Computed values

When LaPtIn6 (P4/mmm) is calculated with DFT (r2SCAN), the 5d-projected electron count per La site in the occupied bands is 1.9, the La 5d-band center vs. E_F (occupied states) is -2.20 eV, the 4f-projected electron count per La site in the occupied bands is 0.2, the La 4f-band center vs. E_F (occupied states) is -1.01 eV, the 5d-projected electron count per Pt site in the occupied bands is 9.0 and the Pt 5d-band center vs. E_F (occupied states) is -3.68 eV.

We ran DFT (r2SCAN) on SrAu4Ga8Si (P4mm, tetragonal) and found that its 3p-projected electron count per Si site in the occupied bands is 3.2 and its Si 3p-band center vs. E_F (occupied states) is -3.49 eV.

We ran r2SCAN+rVV10 on C19H6F6O6 (P21) and found that its 2p-projected electron count per C site in the occupied bands is 2.5, its mean energy of the filled carbon 2p states measured from the valence band edge is -4.82 eV, its 1s-projected electron count per H site in the occupied bands is 0.7, its mean energy of the filled hydrogen 1s states measured from the valence band edge is -5.12 eV, its 2p-projected electron count per O site in the occupied bands is 4.5 and its mean energy of the filled oxygen 2p states measured from the valence band edge is -3.27 eV.

When LaYAsSe (R3m, rhombohedral) is calculated with r2SCAN+rVV10, the 4p-projected electron count per As site in the occupied bands is 3.8, the As 4p-band center vs. E_F (occupied states) is -2.93 eV, the 4p-projected electron count per Se site in the occupied bands is 4.6 and the Se 4p-band center vs. E_F (occupied states) is -4.56 eV.